First-principles data

## MgGePBi (No. 160), -0.8% uniaxial deformation along [1-100]
PBE+D3(BJ) results
remark: doubtful
near-Fermi-level density of states (DOS, window half-width ≈ 0.2 eV): 0.358 states/eV per atom

## Ga4BAs2Sb3 (R3m)
GGA-PBE results
V/N: 25.1 A^3/atom

## GeSiC2 (No. 186)
PBEsol0 results
calculated band gap: 3.97 eV

## CdSe (cadmium selenide), sheet
GGA-PBE results
average distance from each atom to its closest neighbor: 2.571 Å
thickness between the outermost atoms: 0.298 Å
a-axis lattice constant: 4.424 Å
mean bond length between the Cd site and its 3 nearest neighbours: 2.571 Å

## rock salt nickel oxide
GGA-PBE results
remark: not the ground state
a-axis lattice constant: 4.214 Å
theoretical density: 6.631 g/cm³
average distance from each atom to its closest neighbor: 2.107 Å
shortest center-to-vertex distance in the Ni coordination polyhedron: 2.107 Å
maximum first-shell Ni–neighbour separation r_max: 2.107 Å
experiment: a = 4.17 Å (cubic, 273 K), density 6.8 g/cm³ (NaCl type, pycnometry)

## D023 zirconium trialuminide, +4.5% (001) biaxial strain
WC results
near-Fermi-level density of states (DOS, window half-width ≈ 0.2 eV): 0.334 states/eV per atom

## Al2SeS, sheet, strained +1% along both in-plane axes
PET-OMat-S (machine-learned potential) results
remark: without LO-TO splitting
highest-frequency Γ mode without LO–TO splitting: 451 cm^-1

## anatase titanium dioxide, -1.2% (001) biaxial strain
GGA-PBE results
ε⊥ (normal to the (001) plane): 1.867 %

## CdI2, sheet
PBEsol+D3 results
ionisation energy: 6.05 eV

## Ti3ZrO8 (No. 115)
PBE0 results
calculated lowest direct band-gap energy E_dir: 4.666 eV

## Hf2ZrCN2 (No. 44)
LAK results
near-Fermi-level density of states (DOS, window half-width ≈ 0.2 eV): 0.244 states/eV per atom

## Ta3NbN4 (No. 5)
GGA-PBEsol results
V/N: 10.7 A^3/atom